DFT results

Task: estimate the harmonic transition-state theory on optB88-vdW//rev-vdW-DF2 result for the reaction ScCp2* + AlH(CH3)2Cl* → ScHCp2* + Al(CH3)2Cl* on Al/Sc-terminated Al3Sc(111) (remark: the same calculation in rev-vdW-DF2 missed its lab check on barriers; an adsorbate's ring lies on the surface, and has nearly left its metal; the saddle is only one stage's, and another may be higher; DFT didn't follow the whole path).
Answer: log10 of the backward rate constant in s⁻¹ (300 °C, per site at unit coverages) 3.5

Task: estimate the r2SCAN result for boron hopping between interstitial positions in Ta2N in P-31m, no. 162 (resting state: B_N + kicked-out N) (remark: not checked against measurements; the lowest interstitial has a host atom off its site, which may take a high barrier to reach; in the undisturbed crystal it would dissolve less, bind to vacancies more strongly and perhaps move faster; reaching this path from the most stable site may cost more).
Answer: migration barrier for diffusion within the (001) plane (without zero-point energy) 3.00 eV and migration barrier for diffusion within the (001) plane (with zero-point energy) 2.96 eV